Calculated properties

crystal  symmetry  functional  rigidity modulus [GPa]  E [GPa]
Sr7LaSi16  Cmmm  r²SCAN+rVV10  28  73